First-principles data

We ran r2SCAN on a (100) slab of Rh₅Ir (about 13 Å thick ({111} on the underlying cubic axes)) and found that its electronic DOS in a window of about ±0.2 eV centered on the Fermi energy is 1.335 states/eV per atom.

We ran PBE on the (111) surface of LiAu3 (space group Pm-3m) (9.2 Å film) (remark: doubtful: it includes the strain energy of another functional's geometry) and found that its surface energy is 0.70 J/m^2.

When Co₄Fe₃MnB₄ (space group Amm2) is calculated with r2SCAN, the total magnetic moment per atom is 1.17 μB/atom.

We ran PBE+D3(BJ) on a sheet of PdTa2S2Se4 (space group C2/m) (2 layers) and found that its electronic DOS in a window of about ±0.2 eV centered on the Fermi energy is 0.177 states/eV per atom.

When CuYAs₂ (space group P4/nmm) is calculated with PBEsol, the ΔHf is -0.87 eV atom⁻¹.

When Y-site Ca in CaCu5-type Ni₅Y (1 in 6) is calculated with PBE, the cell parameter a is 4.893 Å, the lattice constant c is 3.958 Å, the mean distance between the dopant and its 18 nearest neighbours is 3.051 Å and the relative change in volume per atom is 0.194 %.

We ran PBEsol on neutral antisite Li on the Cd sublattice in CdLi₃ (space group Fm3̄m) (32-atom cell) and found that its mean outward NN displacement Δr around the defect is 0.040 Å and its greatest distance moved by any host atom is 0.079 Å.

When Si-III (110) (9.3 Å film, hydrogen-capped) is calculated with WC, the electron affinity χ is 3.94 eV.

When CuZnSSe (space group P3m1) is calculated with PET-OMat-S (machine-learned potential), the bulk elastic modulus is 67 GPa.

When ordered In₀.₆Ga₀.₄As (010) (space group Cm) (8.5 Å film) is calculated with PET-OMAD-S (machine-learned potential), the surface energy is 0.54 J/m^2.

When In substituting for Si (site 1 of 3) in SnSi5C6 (space group R3) (20% In) is calculated with PBEsol, the cell parameter a is 5.590 Å, the lattice constant c is 16.12 Å, the mean distance between the dopant and its 4 nearest neighbours is 2.156 Å and the relative change in volume per atom is 8.216 %.

When the (11-20) surface of TaInS2 (space group P-6m2) (6.7 Å film) is calculated with PBEsol (remark: doubtful), the electronic DOS in a window of about ±0.2 eV centered on the Fermi energy is 0.360 states/eV per atom.